First-principles data

When a V_O complex with 2 N replacing 2 neighboring O, near the a-ZrO$_{2}$/a-Al$_{2}$O$_{3}$ interface (depth in a-Al$_{2}$O$_{3}$ = 0.1 Å, relative to interface 1) is calculated with TASK (remark: one site in one model; a metastable level in HSE06; involves a charge at which two N have bonded as N2 or its anion; a nearby site is lower; a lower state of another sort isn't counted; includes a wider rearrangement of the stack; an unsure charge correction; the same calculation in HSE06 missed its lab check), the transition level above valence band of amorphous ZrO2 (+6/+5) is 1.34 eV. When oxygen vacancy near the a-ZrO$_{2}$/a-SiO$_{2}$ interface (interface 2, depth 1.4 Å into a-SiO$_{2}$, CN(Si) = 2, CN(Zr) = 1) is calculated with HSE (remark: one site in one model; this method missed its lab check), the transition level above valence band of amorphous ZrO2 (+2/0) is 3.64 eV, the transition level below conduction band of amorphous ZrO2 (+2/0) is 1.43 eV, the transition level above valence band of amorphous SiO2 (+2/0) is 4.11 eV and the transition level below conduction band of amorphous SiO2 (+2/0) is 3.36 eV.